Calculated properties

Q: What does r2SCAN+rVV10 shifted to the HSE06 gap give for CdInAlCl$_6$ (P312)?
A: The refractive index at 589 nm (across c) is 1.90 and the refractive index at 589 nm (along c) is 1.91.

Task: estimate the r2SCAN result for Ir$_2$AgB$_2$ (I4/mmm).
Answer: bulk modulus 197 GPa

Q: What does r2SCAN give for D019 lanthanum trialuminide?
A: The quadrupole coupling size (Al) is 0.791 MHz and the highest NQR line (Al) is 0.229 MHz.

Task: estimate the r2SCAN shifted to the HSE06 gap result for CrCmOS2 (C2/m).
Answer: calculated onset above band gap 0.94 eV, onset of direct absorption at 10 per μm 2.51 eV, direct absorption at 589 nm 0.14 per μm and efficiency of an ideal solar cell 0.5 μm thick by direct absorption 9.6 %